K6Na3Rh2O9 (space group P-1) / r2SCAN / calculated energy band gap: 0.7 eV
Ga₂BeMn₄Ti (space group I4₁/amd) / r2SCAN / D(EF): 0.42 per eV per atom
Hf9Os4Si (space group P63/mmc) / r2SCAN / magnetic moment per atom: 0.0 Bohr magnetons per atom
CrRb₂I₂Cl₂ (space group Cmce) / r²SCAN+rVV10 fit to orders / spin-wave bandwidth (total-energy mapping method): 95 meV / Curie-Weiss temperature from energy mapping: 369 K